First-principles data

| compound | symmetry | theory | result |
|---|---|---|---|
| trigonal Hg4 S3 Se3 Zn2 | P3m1, #156 | DFT-PBEsol | volumetric mass density 7.046 g/cm³; average nearest-neighbor distance 2.489 Å; a-axis lattice constant 4.104 Å; cell length c 20.46 Å; ⟨d<sub>NN</sub>⟩ (Hg site, 4-fold coordination) 2.577 Å |
| orthorhombic Al1 Mo1 Nb2 | Ama2, #40 | DFT-r2SCAN | volumetric mass density 7.719 g/cm³; average nearest-neighbor distance 2.616 Å; a-axis lattice constant 5.105 Å; lattice parameter b 7.195 Å; cell length c 7.233 Å; ⟨d<sub>NN</sub>⟩ (Nb site, 14-fold coordination) 2.967 Å |
| tetragonal Pt2 Sn1 | I4/mmm, #139 | DFT-r2SCAN | volumetric mass density 14.61 g/cm³; average nearest-neighbor distance 2.706 Å; a-axis lattice constant 3.957 Å; cell length c 7.385 Å; ⟨d<sub>NN</sub>⟩ (Sn site, 8-fold coordination) 2.706 Å |
| monoclinic Nb1 O8 Ta1 Y2 | C2, #5 | DFT-r2SCAN | volumetric mass density 6.523 g/cm³; average nearest-neighbor distance 1.959 Å; a-axis lattice constant 7.029 Å; lattice parameter b 10.98 Å; cell length c 5.076 Å; ∠(a, c) of the conventional cell 131.1 degrees |
| tetragonal Al1 Cu2 In1 Ni2 Ti2 | P-4m2, #115 | DFT-r2SCAN | volumetric mass density 7.340 g/cm³; average nearest-neighbor distance 2.572 Å; a-axis lattice constant 4.237 Å; cell length c 6.076 Å; ⟨d<sub>NN</sub>⟩ (Ni site, 13-fold coordination) 2.742 Å |
| monoclinic C1 Ge1 Si2 | Cm, #8 | DFT-HSE06 | volumetric mass density 3.931 g/cm³; average nearest-neighbor distance 2.028 Å; a-axis lattice constant 6.021 Å; lattice parameter b 10.41 Å; cell length c 5.695 Å; ∠(a, c) of the conventional cell 90.04 degrees |
| cubic Cs2 F6 Li1 Mo1 | Fm-3m, #225 | DFT-HSE06 | volumetric mass density 4.850 g/cm³; average nearest-neighbor distance 2.295 Å; a-axis lattice constant 8.711 Å; ⟨d<sub>NN</sub>⟩ (Li site, 6-fold coordination) 2.284 Å |
| trigonal C2 In2 Ta1 V3 | P3m1, #156 | DFT-r2SCAN | volumetric mass density 8.796 g/cm³; average nearest-neighbor distance 2.270 Å; a-axis lattice constant 3.055 Å; cell length c 13.72 Å; ⟨d<sub>NN</sub>⟩ (Ta site, 3-fold coordination) 2.171 Å |